DFT results

HISS predicts that V_In with added H near the a-HfO2/a-In2O3 interface (within non-crystalline In2O3, 0.8 Å from interface no. 1) (remark: one site in one model; involves a charge at which the stack's own anions bond to each other; the same calculation in HSE06 missed its lab check) has a defect level (+2/-1) above E_V of a-In2O3 of 1.88 eV and a defect level (+2/-2) above E_V of a-In2O3 of 1.78 eV.